Fe3Mo (Pm-3n) by WC (remark: doubtful) => average DOS within approximately ±0.2 eV of the Fermi level 0.562 states/eV per atom, spin polarisation near the Fermi level -52.15 %, maximum site-projected spin moment 2.064 μB
Mn2MoN (R3m), under biaxial strain of +2% in the (11-20) plane by CHGNet 0.3.0 (machine-learned potential) => V/N 11.3 Å³ per atom
Co4PtNi4 (I4/mmm) by DFT (r2SCAN) => cell parameter a 7.519 Å, c 3.568 Å, crystallographic density Dx 10.96 g cm⁻³, average nearest-neighbor distance 2.422 Å, shortest center-to-vertex distance in the Ni coordination polyhedron 2.434 Å, largest Ni–ligand distance in the first coordination shell 2.589 Å
Ta6Pt7 (R-3m) by hybrid DFT (HSE06) => calculated E_gap 0.00 eV
Ru3RhCo6 (P3m1), +4.5% [1-100] uniaxial strain by DFT (r2SCAN) (remark: doubtful) => elastic strain energy 20.96 meV/atom, applied uniaxial stress (σ > 0 for tension) 11.96 GPa
2H-tungsten telluride, P = 3 GPa by rev-vdW-DF2 (remark: doubtful) => hole effective mass (harmonic mean over directions) 1.228 m₀
Ni3In2 (P-3m1) by DFT (PBEsol) => formation enthalpy -0.04 eV atom⁻¹
Co5Pd (P-3m1) by DFT (r2SCAN) => magnetization M 1.61 Bohr magnetons per atom